Calculated properties

## amorphous InGaZnO4 of low density (5.53 g/cm³), O atom (bonded to 1 In, 1 Ga and 2 Zn; 3.06 Å from the defect) at an O vacancy (charge 0; the missing O was bonded to 2 In and 1 Ga; nearest metals In at 1.9 Å, In at 2.0 Å, Ga at 2.9 Å, Zn at 3.9 Å and Zn at 4.0 Å)
DFT (r2SCAN) results
remark: not checked against measurements; a learned potential made the glass; with the core hole its sign may differ
initial-state O 1s binding energy relative to the average for oxygen in the defect-free film: 0.11 eV
initial-state chemical shift of the O 1s XPS binding energy from the same atom's defect-free value: -0.20 eV

## amorphous In-Ga-Zn-O (In:Ga:Zn = 10:1:1), O atom (neighbours In at 2.09 Å (which has 5 O), In at 2.15 Å (5 O), In at 2.31 Å (5 O), In at 2.51 Å (5 O); 2.47 Å from the defect) at an O vacancy (charge +2; the missing O was bonded to 4 In; nearest metals In at 2.2 Å, In at 2.5 Å, In at 2.6 Å, In at 2.6 Å and In at 3.7 Å)
DFT (r2SCAN) results
remark: not checked against measurements; a learned potential made the glass; without the cell's charged background, about 0.2 eV higher per unit of positive charge; with the core hole its sign may differ
initial-state O 1s binding energy relative to the average for oxygen in the defect-free film: 0.72 eV
initial-state chemical shift of the O 1s XPS binding energy from the same atom's defect-free value: 0.98 eV